Calculated properties

Crystal	Symmetry	System	Theory	Cell volume per atom [A^3/atom]
Au2 In1 Sn1	Fm-3m	-	DFT-PBEsol	21
Nb2Cu3	Immm	-	SevenNet-0 (machine-learned potential)	15
MgCdS2	I-42d	-	DFT-PBEsol	24
Co1 Ir1 Nb1 Ru1	Pmmm	under 3 GPa pressure	DFT-HSE06	13